Q: What does PET-MAD (a learned potential) give for B migration in charge state +1 along O-Si⁴⁺-O at a thick rough Si(001)/SiO<sub>2</sub> interface under -2.0% strain (model C, around site 25, Si-O-Si angles 136° and 142°)?
A: The energy difference for the hop (final minus initial) is -0.438 eV and the migration energy is 2.78 eV.

Task: estimate the BEEF-vdW (Quantum ESPRESSO, free layers: 2, layers: 4) result for atomic oxygen on the Nb(110) surface.
Answer: O adsorption energy at 1/4 ML coverage -4.66 eV and ΔWF at 1/4 ML coverage -0.05 eV

Q: What does r2SCAN (CP2K, relaxed) give for C hopping along O-Si⁴⁺-O in amorphous SiO2, model B (around 140: Si-O-Si 164° and 145°)?
A: The energy difference for the hop (final minus initial) is 0.0656 eV and the migration energy is 0.69 eV.

Q: What does r2SCAN (our DFT code, relaxing) give for a Σ13(320) grain boundary in Mo with S for its roomy atom and S for its tight atom?
A: The ΔE<sub>seg</sub> per defect is -2.18 eV, the excess volume ΔV/A is 1.05 Å and the specific resistance is 1.208 fΩ m².

Q: What does LDA (CP2K, on a learned potential's structure) give for a (10-15) GB in Ru modeled in a 2-fold cell with its tight site left vacant?
A: The specific resistance is 0.7073 fΩ m².

Q: What does r2SCAN (our DFT code, free layers: 2, layers: 4) give for O2 on a monolayer of Rh on Ru(0001), with oxygen at 1/2 ML?
A: The E<sub>a</sub> for O<sub>2</sub> dissociation is 0.35 eV, the dissociative ΔE<sub>ads</sub> of O<sub>2</sub> is -1.60 eV and the surface work function (WF) before interaction with the incident O<sub>2</sub> is 6.20 eV.

Q: What does HSE06 (our DFT code) give for atomic oxygen on the Re(0001) surface (remark: may be unconverged)?
A: The ΔWF at 1/4 ML coverage is 0.12 eV.

Q: What does PET-MAD (a learned potential) give for Si hopping along Si⁰-Ge(for Si²⁺)-O at a Si(001)/SiO2 interface, model A (entry 38: Si-Si 2.34 Å, Si-O-Si 143°)?
A: The defect formation energy relative to the atom in c-Si is 4.08 eV and the energy difference for the hop (final minus initial) is 0.280 eV.

Q: What does PET-MAD (a learned potential) give for Ge hopping along Si¹⁺-C(for O)-Si⁴⁺ at a Si(110)/SiO2 interface, model D (across 8: Si-O-Si 128°)?
A: The defect formation energy relative to the atom in c-Si is 1.28 eV and the migration energy is 1.08 eV.

Task: estimate the the mean of r2SCAN and BEEF-vdW result for O<sub>2</sub> on O-covered Zr(0001) (θ<sub>O</sub> = 3/4 ML).
Answer: E<sub>a</sub> for O<sub>2</sub> dissociation 0.00 eV, dissociative ΔE<sub>ads</sub> of O<sub>2</sub> -9.94 eV and surface work function (WF) before interaction with the incident O<sub>2</sub> 4.15 eV

Q: What does a tunnelling model on r2SCAN (our DFT code, unrelaxed, k points: 4) give for arsenic replacing silicon at site 1 (surrounded by 2 Ge and 2 Si) in atomic layer 1 of sample 12 of an amorphous Ti<sub>0.50</sub>(Si,Ge)0.50 contact on Si<sub>0.5</sub>Ge<sub>0.5</sub>?
A: The base-10 logarithm of the contact resistivity in Ω·cm² is -9.25.

Q: What does PET-MAD (a learned potential, unrelaxed) give for substitutional Sb on Si site 2 (2 Ti and 4 Si neighbors) in layer 1 of the a-Ti<sub>0.50</sub>Si<sub>0.50</sub>/Si interface (sample 19)?
A: The bulk-to-site segregation energy is -0.239 eV.

Task: estimate the a tunnelling model on r2SCAN (VASP, relaxed) result for the As-doped a-Ti<sub>0.50</sub>Si<sub>0.50</sub>/Si contact (wide sample 1, dopant on Si site 1 in plane 1, coordination: 2 Ti + 3 Si).
Answer: base-10 logarithm of the contact resistivity in Ω·cm² -9.33

Task: estimate the a tunnelling model on HSE06+SOC result for gallium replacing silicon at site 2 (surrounded by 1 Ge and 3 Si) in atomic layer 3 of sample 13 of an amorphous Ti<sub>0.50</sub>(Si,Ge)0.50 contact on Si<sub>0.5</sub>Ge<sub>0.5</sub>.
Answer: base-10 logarithm of the contact resistivity in Ω·cm² -9.13

Task: estimate the HSE06+SOC result for C replacing Si in the amorphous layer at the Ti<sub>0.62</sub>Si<sub>0.38</sub>/Si interface (site 11, 9-fold Ti coordination, sample 4).
Answer: bulk-to-site segregation energy 0.701 eV and shift in the Schottky barrier for electrons -0.0202 eV

Q: What does HSE06 (CP2K, on a learned potential's structure) give for the Si⁰→Si³⁺→O hop of phosphorus in model C of the Si(110)/SiO<sub>2</sub> interface (entry 40: Si-Si distance 2.34 Å, Si-O-Si angle 140°)?
A: The defect formation energy relative to the atom in c-Si is 2.45 eV and the energy difference for the hop (final minus initial) is 0.901 eV.

Q: What does HSE06+SOC give for substitutional B on Ge site 5 in plane 1 of the Si<sub>0.5</sub>Ge<sub>0.5</sub>/amorphous Ti<sub>0.50</sub>(Si,Ge)0.50 interface (4 Ti and 2 Ge neighbors, wide sample 9)?
A: The bulk-to-site segregation energy is 0.228 eV and the shift in the Schottky barrier for electrons is 0.0834 eV.

Task: estimate the r2SCAN result for a 2-fold supercell of the Σ11(113) iridium grain boundary with hydrogen in interstices 1 and 2, oxygen replacing the host atom at the spacious site and silicon replacing that at the tight site.
Answer: ΔE<sub>seg</sub> per defect -0.636 eV, GB energy -1.06 J m-2 and excess volume ΔV/A 1.53 Å

Task: estimate the the mean of r2SCAN and BEEF-vdW result for an oxygen adlayer on a Sc(0001) slab strained by -2.5%.
Answer: O adsorption energy at 1/4 ML coverage -6.36 eV, differential E<sub>ad</sub> of O (θ from 1/4 to 1/2 ML) -6.37 eV, O adsorption energy (θ = 1/2 → 1 ML) -6.39 eV, ΔWF at 1/4 ML coverage 0.03 eV and surface–subsurface layer swap energy with adsorbed O 0.00 eV atom⁻¹

Task: estimate the r2SCAN result for In substituting for Si in plane 2 (site 1, 4 Si neighbors) at the a-Ti<sub>0.62</sub>Si<sub>0.38</sub>/Si interface, sample 1.
Answer: dopant-induced volume change ΔV 7.79 Å³, residual ΔE after dopant removal 0.0013 eV and absolute residual volume change after dopant removal 0.24 Å³

Q: What does PET-MAD (a learned potential) give for oxygen on a monolayer of Mg on Pt on Mg(0001) at -4.5% strain?
A: The O adsorption energy at 1/4 ML coverage is -5.43 eV, the differential E<sub>ad</sub> of O (θ from 1/4 to 1/2 ML) is -5.28 eV, the O adsorption energy (θ = 1/2 → 1 ML) is -4.26 eV and the perpendicular O–substrate stretch at θ = 1/4 ML is 367 cm⁻¹.

Task: estimate the LDA (SIESTA, on a learned potential's structure, single-ζ) result for a Σ11(113) grain boundary in Cu with C in hole 1 and C for its roomy atom, in a 2-fold cell.
Answer: specific resistance 0.8413 fΩ m²

Q: What does MP2 (PySCF) give for the insertion of SiHF into H3Si-PH2?
A: The binding energy (BE) of the intermediate complex is 54.60 kJ/mol and the energy barrier of the insertion reaction is 2.10 kJ/mol.

Task: estimate the r2SCAN (VASP, relaxed, force limit: 0.01, spin orbit: False) result for substitutional Sn on Si site 4 (2 Ti and 4 Si neighbors) in layer 2 of the a-Ti<sub>0.50</sub>Si<sub>0.50</sub>/Si interface (sample 9).
Answer: bulk-to-site segregation energy -0.595 eV, shift in the Schottky barrier for electrons 0.131 eV and dopant-induced volume change ΔV 7.21 Å³

Task: estimate the LDA (SIESTA, on a learned potential's structure, single-ζ) result for the O-decorated Ru (10-11) grain boundary (interstitial site 3 + tight substitutional site, 2× cell).
Answer: specific resistance 0.7298 fΩ m²

Task: estimate the PET-MAD (a learned potential) result for an oxygen adlayer on an Ag(111) slab strained by +7%.
Answer: O adsorption energy at 1/4 ML coverage -1.81 eV, differential E<sub>ad</sub> of O (θ from 1/4 to 1/2 ML) -0.64 eV, O adsorption energy (θ = 1/2 → 1 ML) 0.846 eV and perpendicular O–substrate stretch at θ = 1/4 ML 129 cm⁻¹

Q: What does PET-MAD (a learned potential) give for oxygen on a monolayer of W on Re(0001)?
A: The O adsorption energy at 1/4 ML coverage is -5.71 eV, the differential E<sub>ad</sub> of O (θ from 1/4 to 1/2 ML) is -5.46 eV, the O adsorption energy (θ = 1/2 → 1 ML) is -4.85 eV and the perpendicular O–substrate stretch at θ = 1/4 ML is 542 cm⁻¹.

Task: estimate the PET-MAD (a learned potential) result for Ir Σ9(114) GB + V_Ir (loose site) + V_Ir (tight site).
Answer: ΔE<sub>seg</sub> per defect -0.166 eV, GB energy 2.96 J m-2 and excess volume ΔV/A 0.870 Å

Task: estimate the the mean of r2SCAN and BEEF-vdW result for oxygen on Mo(110), after 20 L of O2 at 250 K.
Answer: adsorption energy E<sub>ads</sub> of the final O adatoms -3.22 eV and average O adsorption energy -3.82 eV

Q: What does PET-MAD (a learned potential) give for a Σ5(310) boundary in copper modeled in a 3-fold cell with an interstitial sulfur impurity at site 1?
A: The ΔE<sub>seg</sub> per defect is -0.47 eV and the excess volume ΔV/A is 0.473 Å.

Q: What does HSE06+SOC give for S for Si in plane 1 (site 3, with 1 Hf and 4 Si as neighbours) at a contact of amorphous Hf0.50Si0.50 on Si, sample 4?
A: The bulk-to-site segregation energy is -1.78 eV and the shift in the Schottky barrier for electrons is 0.081 eV.

Q: What does r2SCAN give for As substituting for Si in plane 3 (site 1, 4 Si neighbors) at the a-Co<sub>0.50</sub>Si<sub>0.50</sub>/Si interface, sample 2?
A: The dopant-induced volume change ΔV is 1.94 Å³, the residual ΔE after dopant removal is 0.00011 eV and the absolute residual volume change after dopant removal is 0.31 Å³.